Calculated properties

crystal; space group; system; functional; remark; result
LaNiO₃; R3̄c; +2.4% uniaxial strain along [1-100], other dimensions held; PBEsol; -; "elastic strain energy 4.909 meV atom⁻¹; uniaxial stress σ (positive in tension) 5.962 GPa"
Ti₅Ga; Cmmm; -; MACE-MPA-0 (machine-learned potential); -; minimum optical phonon frequency ω_min at the Γ point (imaginary modes negative) 125.1 cm^-1
C3H9ClGe; P21/m; at 4 GPa; HSE06+D3; -; computed band gap 6.8 eV
SrCa3Ge4O12; Pm; -; r2SCAN; doubtful: it includes the strain energy of another functional's geometry; ΔEf -2.5 eV/atom
Cd₂Hf₃O₈; C2/m; -; TPSS; doubtful: it includes the strain energy of another functional's geometry; ΔEf -2.7 eV/atom
Mn₅Au₃; P4/mmm; -; LDA; "not the ground state; doubtful: it includes the strain energy of another functional's geometry"; ΔEf 0.4 eV/atom
CoNi3Fe2; P3m1; -; PBEsol; -; "volumetric mass density 9.001 g/cc; average nearest-neighbour interatomic distance 2.453 Å; cell length a 2.460 Å; unit-cell edge length c 12.20 Å; average distance from the Fe site to its 12 nearest neighbors 2.489 Å"
Ti₄Mn₃Fe; I4/mmm; -; r2SCAN; -; "cell length a 4.184 Å; unit-cell edge length c 23.64 Å; volumetric mass density 6.616 g/cc; average nearest-neighbour interatomic distance 2.557 Å; minimum first-shell coordination distance d_min of Ti 2.554 Å; maximum first-shell bond length around titanium 2.572 Å"
MnAu₆Zn; C2/m; -; MS1; -; computed band gap 0.0 eV
InGaS3; Cmc21; -0.5% uniaxial strain along [001]; PET-OMAD-S+D3(BJ) (machine-learned potential); -; atomic volume 21 Å³/atom
C₇H₃F₂As; P2₁/m; -; rVV10; -; computed minimum direct band gap 2.328 eV
ScFe₆Ge₄; R3̄m; spins parallel; SOGGA; -; "density of states N(E) averaged over approximately EF ± 0.4 eV 1.000 states/eV per atom; degree of spin polarisation around EF -38.68 %; highest spin magnetic moment among all atomic sites 1.714 μ_B"
FeNiAl2; P4/mmm; -; EAM (force field); without LO-TO splitting; maximum zone-center phonon frequency (no LO-TO splitting) 277 cm^-1
Cs₂RbCrF₆; Fm3̄m; -; r²SCAN+rVV10; -; highest spin magnetic moment among all atomic sites 2.544 μ_B
Cs₂USe₄; I4/mmm; -; r²SCAN+D4; -; ΔEf -1.4 eV/atom
C₂H₈FN₄O₄P; Cc; at 4.5 GPa; PET-MAD-S 1.6+D3(BJ) (machine-learned potential); -; minimum optical phonon frequency ω_min at the Γ point (imaginary modes negative) 34.99 cm^-1
Nb₂WCo₄Ni; Pmmm; -; PBEsol; -; ΔEf -0.1 eV/atom
Ga2S2Te; Immm; -; SevenNet-l3i5 (machine-learned potential); -; ΔEf -0.4 eV/atom
ZrP₂O₆H₂; P3̄m1; on the lattice of ZrP2O6F2; DD-RSH-CAM; -; computed minimum direct band gap 8.495 eV
PdPtB; P2/m; -; r2SCAN; -; "cell length a 4.529 Å; lattice constant b 3.202 Å; unit-cell edge length c 5.342 Å; volumetric mass density 13.40 g/cc; average nearest-neighbour interatomic distance 2.121 Å; β (conventional cell) 91.94 degrees"
TiRuRhAl; F4̄3m; -; LDA (VWN); -; density of states N(E) averaged over approximately EF ± 0.2 eV 0.075 states/eV per atom
VWHf2C4; R-3m; -; MACE-MPA-0 (machine-learned potential); -; B0 316 GPa
Ga4Al4Te3SeS4; P3m1; -4.5% uniaxial strain along [11-20]; rev-vdW-DF2; -; computed band gap 0.4 eV
C₆H₆F₈O₆; C2/c; -; DD-r²SCANH; -; computed minimum direct band gap 9.994 eV
Na2Zn2GeSn; P-6m2; -; BEEF-vdW; -; density of states N(E) averaged over approximately EF ± 0.2 eV 0.356 states/eV per atom
Co2CrGaO6; R3; -1.6% biaxial strain in the (0001) plane; HSE03; -; "strong-absorption onset (α = 10 μm⁻¹) 2.608 eV; R(589 nm) 33.30 %; refractive index at 589 nm 3.729; 589 nm extinction coefficient 0.000; refractive index at 193 nm 2.324; 193 nm extinction coefficient 1.241"
CoPtAs; P4/nmm; on the lattice of CoNiAs; PBEsol+SOC; -; density of states N(E) averaged over approximately EF ± 0.2 eV 0.267 states/eV per atom
C₄H₅N₃O₂; P1; +2% uniaxial strain along [010]; LDA; -; hole conductivity effective mass (directional harmonic mean) 1.800 m₀
AuCuBi₂O₂S₂; P4̄m2; -; rev-vdW-DF2; -; ΔEf -0.7 eV/atom
TlSb₂; P6/mmm; on the lattice of TlBi2; PBEsol+SOC; -; density of states N(E) averaged over approximately EF ± 0.2 eV 0.538 states/eV per atom
MnNi₂; P2₁/m; +3% uniaxial strain along [100], other dimensions held; HSE12s; doubtful: the cells may be in different spin or electronic states, so their differences needn't come from the stated change; net magnetic moment μ 0.4 μB/atom
ScTaCoSi₂; C2/m; at 2 GPa; PBEsol; -; atomic volume 14 Å³/atom